Computed values

Formula  Space group  System  Functional  Remark  Result
C  Fd-3m  Al on C's site next to S on C's site, charge 0, spin 1/2, about Cs symmetry, nucleus: C with 4 C at 1.52 to 1.57 Å, 2.48 Å from the atom with the most spin, mean of 2 alike  hybrid DFT (HSE06)  -  isotropic ¹³C hyperfine coupling constant 31.5 MHz; axial component b of the carbon-13 hyperfine tensor (A∥ = a + 2b) 0.97 MHz; N↑ − N↓ in the atom's Voronoi cell 0.013 electrons; l = 0 projected spin population in the atom's PAW sphere 0.004 electrons
4H-SiC  -  substitutional O impurity at the C site paired with a substitutional Ga impurity at the Si site, 4H polytype, charge 0, spin 1/2, on the hexagonal site of Si and the quasi-cubic site of C, about C1 symmetry, nucleus: C with 4 Si at 1.88 to 1.89 Å, 4.6 Å from the atom with the most spin  hybrid DFT (HSE06)  -  isotropic ¹³C hyperfine coupling constant 28.6 MHz; axial component b of the carbon-13 hyperfine tensor (A∥ = a + 2b) 1.10 MHz; N↑ − N↓ in the atom's Voronoi cell 0.014 electrons; l = 0 projected spin population in the atom's PAW sphere 0.004 electrons; site-projected net spin of p character (PAW sphere) 0.006 electrons
corundum (Al₂O₃)  -  substitutional Y impurity at the Al site paired with a substitutional C impurity at the O site, charge 0, spin 1, about C1 symmetry, nucleus: C with 3 Al at 1.93 to 2.10 Å and 1 Y at 2.35 Å, part of the defect and with the most spin  r2SCAN on HSE06 geometries  in a test radical the isotropic part was over 25% off the all-electron value  isotropic ¹³C hyperfine coupling constant 82.6 MHz; axial component b of the carbon-13 hyperfine tensor (A∥ = a + 2b) -35.3 MHz
beta-Si₃N₄  -  substitutional Ti impurity at the Si site paired with a substitutional C impurity at the Si site, charge +1, spin 1/2, about C1 symmetry, nucleus: C with 3 N at 1.36 to 1.39 Å, part of the defect, 2.6 Å from the atom with the most spin  r2SCAN on HSE06 geometries  in a test radical the isotropic part was over 25% off the all-electron value  isotropic ¹³C hyperfine coupling constant 0.40 MHz; axial component b of the carbon-13 hyperfine tensor (A∥ = a + 2b) 0.86 MHz
HfO₂  Pca2₁, #29  H interstitial paired with a substitutional C impurity at the O site, charge 0, spin 1/2, on the O site with 3 Hf at a mean 2.10 Å, about C1 symmetry, nucleus: C with 1 H at 1.10 Å and 3 Hf at 2.14 to 2.29 Å, part of the defect and with the most spin  DD-PBE0 on HSE06 geometries  this charge is never the stable one; the electron may be partly the host's own  isotropic ¹³C hyperfine coupling constant 37.7 MHz; axial component b of the carbon-13 hyperfine tensor (A∥ = a + 2b) 62.4 MHz; N↑ − N↓ in the atom's Voronoi cell 0.651 electrons
diamond cubic Si  -  substitutional In impurity paired with a substitutional C impurity, charge 0, spin 1/2, about Cs symmetry, nucleus: C with 3 Si at 1.94 to 1.95 Å and 1 In at 2.31 Å, part of the defect, 4.17 Å from the atom with the most spin  r2SCAN on HSE06 geometries  the cell is far too small for this state; in a test radical the isotropic part was over 25% off the all-electron value  isotropic ¹³C hyperfine coupling constant 1.27 MHz; axial component b of the carbon-13 hyperfine tensor (A∥ = a + 2b) 1.19 MHz